Computed values

Formula	Theory	Mean separation ⟨d⟩ between tantalum and its 7 closest neighbors [Å]
β-TaNO	DFT-r2SCAN	2.092